The reaction Hf(MeCp)2Me(OMe) → C14H19HfO* + H* (by C-H scission; Hf(MeCp)2Me(OMe) = methoxo(methyl)bis(methylcyclopentadienyl)hafnium) at a full inhibitor layer of ethanol (bound by EtOH → C2H5O* + ½ H2; 5.7 per nm²) on bare Ru(0001) (1.57 nm² cell, gas at 10 Pa) was studied in transition-state theory on r2SCAN+rVV10 (remark: not checked against measurements; an unconfirmed saddle; with estimated vibrations), where its Arrhenius parameter E_a for the rate constant from the adsorbed state at 250 °C equals 1.30 eV, its log10 A (s⁻¹), reaction from the adsorbed state, 250 °C equals 10.5, its log10 k_fwd (k_fwd in s⁻¹, adsorbed reactant) at 250 °C equals -2.1, its log10 of the back-reaction rate constant in s⁻¹ at 250 °C equals 9.2 and its log10 γ (γ = reaction probability per collision) at 250 °C equals -16.2.
Within RPBE//rev-vdW-DF2, CH₂CCCHCHC adsorbed on NiSi(111) exposing both Ni and Si atoms (remark: the same calculation in rev-vdW-DF2 missed its lab check) is found to have an E_f (vs. CH₄(g), H₂(g)) of 9.03 eV.